{"compound": "C2 adsorbed on Al-terminated θ-CuAl2(001)", "method": "rev-vdW-DF2", "net Bader charge on the adsorbate [e]": -2.67, "work function change on adsorption (one adsorbate per 1.46 nm²) [eV]": 0.09, "highest harmonic wavenumber of the adsorbate [cm-1]": 1193}
{"compound": "Ru(0001)-(2×2) with 0.25 ML of O in hcp sites", "system": "C atom (bonded to 3 H and N; one of 10 alike) of intact adsorbed Ta(NMe2)5, at a coverage of 0.99/nm²", "method": "r2SCAN ΔSCF on r2SCAN+rVV10 geometries", "remark": "its lab check passed, but had no case like this; the hole is probably overscreened in this small cell", "core-level C 1s binding energy (from the Fermi level, calibrated to one measured line) [eV]": 285.61}